Simulation summary

Compound & Symmetry & System & Functional & Largest shift of a host atom [Å] \\
\hline
La3SbO7 & Cmcm & neutral H interstitial, 44-atom cell & HSE06 & 0.407 \\
LaAg$_{5}$ & F$\bar{4}$3m & neutral N in an interstitial position, 24-atom supercell & r2SCAN & 0.498 \\
BaZnCr$_{2}$O$_{8}$ & R$\bar{3}$ & neutral Zn-on-Cr antisite defect, 36-atom supercell & HSE06 & 0.390 \\
Sc$_{7}$NiI$_{12}$ & R$\bar{3}$ & neutral interstitial I, 40-atom supercell & r2SCAN & 1.183 \\